Calculated properties

GaN, B-N pair (B_{Ga}–N_{i}), charge +3, Cs symmetry, local vibrational mode: the 12th highest of 13, in a phonon gap
functional: r2SCAN
share of the mode's kinetic energy (on a nearby Ga): 0.06

3C-SiC, C-H pair (C_{Si}–H_{i}), 3C polytype, charge 0, C3v symmetry, local vibrational mode: the highest of 5, mainly a stretch of C-H
functional: r2SCAN
share of the mode's kinetic energy (on the defect's H): 0.93
share of the mode's kinetic energy (on a C 1.10 Å from the defect's H): 0.07
angle of the motion from a ⟨111⟩ direction (for the defect's H): 0 degrees

cubic BAs (F-43m), C on As's site next to C on As's site, charge 0, Cs symmetry, local vibrational mode: the 9th highest of 12 found about its light atoms, in a phonon gap
functional: r2SCAN
remark: the structure may be metastable in r2SCAN; further local modes may be missing
share of the mode's kinetic energy (on the defect's C with the longer distance to its nearest B): 0.34
share of the mode's kinetic energy (on a B 1.62 Å from the defect's C, the higher in share of 2 such): 0.13
share of the mode's kinetic energy (on a B 1.62 Å from the defect's C, the lower in share of 2 such): 0.12
share of the mode's kinetic energy (on a B 1.63 Å from the defect's C): 0.11
share of the mode's kinetic energy (on the defect's C with the shorter distance to its nearest B): 0.07
share of the mode's kinetic energy (on a B 1.59 Å from the defect's C): 0.06

o-HfO2 (Pca21), Ti-H pair (Ti_{Hf}–H_{i}), charge +2, C1 symmetry, local vibrational mode: the 2nd highest of 3, a bend or wag of H across its bond to O
functional: r2SCAN
share of the mode's kinetic energy (on the defect's H): 0.92
share of the mode's kinetic energy (on an O 0.97 Å from the defect's H): 0.05

InP, Mg-P pair (MgIn–PIn), charge -1, C1 symmetry, local vibrational mode: the 9th highest of 14 found about its light atoms, mostly of atoms other than the defect's P and Mg, in a phonon gap
functional: r2SCAN
remark: further local modes may be missing
share of the mode's kinetic energy (on a P 2.23 Å from the defect's P): 0.40
share of the mode's kinetic energy (on a P 2.26 Å from the defect's P): 0.29
share of the mode's kinetic energy (on a P 2.28 Å from the defect's P): 0.05
share of the mode's kinetic energy (on the defect's P): 0.05